When clean amorphous HfO₂ with adsorbed BCl₃ (molecular adsorbate, areal density 0.84 nm⁻²) is calculated with r2SCAN+rVV10 (remark: one small patch, and a learned potential made the glass; at best metastable, as a reacted form is lower in r2SCAN+rVV10), the shortest bond from adsorbate Cl to surface Hf is 2.69 Å, the shortest bond from adsorbate B to surface O is 1.42 Å and the largest change in B-Cl bond length on adsorption is 0.193 Å.